Computed values

monoclinic HfO2 (P21/c), In on Hf's site next to interstitial H, charge 0, C1 symmetry / RPBE at r2SCAN's lattice / d(H–O) at the defect: 0.980 angstrom / H···O distance from the defect H atom to the nearest acceptor it points toward: 1.989 angstrom